{"formula": "SrYAuS3", "sg": "Cmcm, No. 63", "xc": "r2SCAN meta-GGA", "elastic modulus c44 [GPa]": 1.7, "elastic modulus c55 [GPa]": 26.8, "elastic modulus c66 [GPa]": 39.0}